DFT results

formula & symmetry & case & functional & average volume per atom [Å³/atom] \\
\hline
Rh$_{3}$Sn & Pm$\bar{3}$m, #221 & - & PBEsol & 14.9 \\
RuPtAl$_{2}$ & P4/mmm, #123 & - & r²SCAN+SOC & 13.6 \\
Ta$_{4}$AlW$_{5}$ & P4/mmm, #123 & +0.5% equibiaxial strain in (001) & SevenNet-0 (machine-learned potential) & 16.8 \\
CoNi$_{3}$Al$_{2}$ & P2/m, #10 & - & r²SCAN & 11.4 \\
Ga3NPSb & P3m1 & - & HSEsol & 19.2 \\
Sr$_{2}$Cu$_{3}$O$_{5}$ & Cmmm, #65 & - & r²SCAN & 13.1 \\
tetraarsenic triselenide & R$\bar{3}$m, #166 & - & MACE-MPA-0+D3(BJ) (machine-learned potential) & 22.3 \\
Zr$_{2}$AlC MAX phase & - & - & r²SCAN & 17.4 \\
Cs3TlF4 & R3m & +2% biaxial strain in the (0001) plane & TM & 25.7 \\
RbMgAgTe2 & I-4m2 & +0.5% uniaxial strain along [001] & PBEsol & 30.9 \\
Bi$_{3}$ScSe$_{3}$Te$_{3}$ & R3m, #160 & - & PET-MAD-S 1.6+D3(BJ) (machine-learned potential) & 30.5 \\
Ti$_{3}$WCu$_{2}$ & P4/mmm, #123 & - & HSE06 & 15.1 \\
HfSSe & P-3m1 & - & r²SCAN+D3(BJ) & 23.8 \\
PbSiCSn & P3m1, #156 & - & HISS & 22.3 \\
HfNbZn$_{2}$ & Fm$\bar{3}$m, #225 & - & PBEsol & 16.4 \\
Pt$_{3}$Se$_{4}$Te$_{2}$ & P3m1, #156 & - & HSE06+D3(BJ) & 20.3 \\